{"compound": "TlCdAsS3", "space_group": "C2/m", "method": "hybrid DFT (HSE06)", "calculated smallest valence-to-conduction band separation at the same k-point [eV]": 2.45}
{"compound": "KCuSc2Te4", "space_group": "R3m, rhombohedral", "method": "r2SCAN+rVV10", "calculated smallest valence-to-conduction band separation at the same k-point [eV]": 0.84}